First-principles data

Q: What does r2SCAN with HSE06 band edges give for Al on Sn's site in Cu2BeSnS4 in I-42m (in the growth that favours it most)?
A: The formation energy with Fermi level at valence band top (charge 0) is 0.83 eV and the formation energy with Fermi level at valence band top (charge -1) is 0.91 eV.

Task: estimate the r2SCAN with HSE06 band edges result for Si on the As site in As2O6Pb in P-31m (Δμ at the growth limit of lowest defect ΔHf) (remark: further charges may be stable).
Answer: formation energy with Fermi level at valence band top (charge +1) 2.44 eV, formation energy with Fermi level at valence band top (charge 0) 2.19 eV and formation energy with Fermi level at valence band top (charge -1) 2.38 eV